Measurements on CdTe (phase not stated) find an electron mass of 0.096 m_e (conduction band minimum at k=0). At the r2SCAN+D3(BJ) level, CdTe (space group R-3m, rhombohedral) shows an electron effective mass m* of 0.17 m0. According to DFT-r2SCAN, NbAu2 (space group P6/mmm, hexagonal) has a N(E) within ~0.2 eV of EF of 0.304 states/eV per atom, a mean carrier speed at the Fermi energy of 6.242 10⁵ m/s, a polycrystalline shear modulus in the Voigt-Reuss-Hill approximation of 69.96 GPa, an E_Hill of 187.5 GPa, a single-crystal elastic constant C11 of 318.2 GPa and a single-crystal elastic constant C12 of 167.1 GPa. According to MS0, CsRbPdC2 (space group P3m1, trigonal) has a volume of 29 Å^3/atom. At the DFT (LDA) level, InGaTeS (space group Cm, monoclinic) (Cm ordered phase, 50% dissimilar pairs) shows an electron effective mass m* of 0.29 m0.